TiTa₂Mo₅ (space group I4/mmm), neutral tantalum vacancy (V_Ta), 32-atom supercell, referenced to the pure elements / BEEF-vdW (remark: doubtful: it includes the strain energy of another functional's geometry) / ΔEf 4.14 eV
Pb7S5SeTe (space group Cm), neutral Pb vacancy (site 4 of 7), 42-atom cell, from the pure elements / AM05 (remark: doubtful: it includes the strain energy of another functional's geometry) / ΔEf 2.36 eV
In₆P₂As₃Sb (space group P2/m), neutral arsenic vacancy (V_As) (site 1 of 2), 24-atom supercell, referenced to the pure elements / r2SCAN-L (remark: doubtful: it includes the strain energy of another functional's geometry) / ΔEf 0.63 eV
Ba₂CuGeSi₂ (space group Fmmm), neutral barium vacancy (V_Ba) (next to 2 Cu, 2 Ge and 8 Si), 24-atom supercell, referenced to the pure elements / r²SCAN / ΔEf 3.50 eV
SrPb₂Te₃ (space group P3̄m1), neutral tellurium vacancy (V_Te) (next to 6 Pb), 24-atom supercell, referenced to the pure elements / GGA-PBEsol / ΔEf 2.35 eV
Ba₂Cu₃O₅ (space group Cmmm), neutral copper vacancy (V_Cu) (site 2 of 2), 50-atom supercell, referenced to the pure elements / MACE-MPA-0 (machine-learned potential) / ΔEf 1.15 eV
CuTi₂O₅ (space group C2/c), neutral oxygen vacancy (V_O) (2-fold site), 32-atom supercell, referenced to the pure elements / r2SCAN+rVV10 (remark: doubtful: it includes the strain energy of another functional's geometry) / ΔEf 4.49 eV
HfTiMoPd (space group P4mm), neutral Hf-on-Pd antisite, 32-atom cell, from the pure elements / LAK (remark: doubtful: it includes the strain energy of another functional's geometry) / ΔEf 2.46 eV
dimagnesium silicide (space group P4/nmm), neutral oxygen interstitial defect (Oᵢ), Mg-rich environment, 24 atoms per supercell / vdW-DF (remark: doubtful: it includes the strain energy of another functional's geometry) / ΔEf -3.62 eV
AgZn₅Ga₄ (space group R3̄m), neutral nitrogen interstitial defect (Nᵢ), 40-atom supercell, referenced to the pure elements / r²SCAN / ΔEf 0.90 eV
Ga₄B₂As₅Sb (space group P3m1), neutral arsenic-on-boron antisite (As_B) (site 2 of 2), 36-atom supercell, referenced to the pure elements / DFT-LDA (remark: doubtful: it includes the strain energy of another functional's geometry) / ΔEf -0.80 eV
Pt₅Pd₇ (space group Cm), neutral platinum vacancy (V_Pt) (site 2 of 5), Pd-rich environment, 36 atoms per supercell / r²SCAN / ΔEf 1.04 eV
HfTiCo₂Cu₂Al₂ (space group P4̄m2), neutral aluminum vacancy (V_Al) (8-fold site), 32-atom supercell, referenced to the pure elements / r²SCAN / ΔEf 3.49 eV
Cd₂HgZn₂S₅ (space group Cm), neutral mercury-on-zinc antisite (Hg_Zn) (site 2 of 2), 30-atom supercell, referenced to the pure elements / HSE (remark: doubtful: it includes the strain energy of another functional's geometry) / ΔEf 1.50 eV
Fe₃Co₄Pt (space group I4/mmm), neutral iron-on-platinum antisite (Fe_Pt), 32-atom supercell, referenced to the pure elements / GGA-PBEsol / ΔEf 0.13 eV
Na₂In₂GeSe₆ (space group Cc), neutral selenium vacancy (V_Se) (site 5 of 6), 44-atom supercell, referenced to the pure elements / GGA-PBEsol / ΔEf 1.92 eV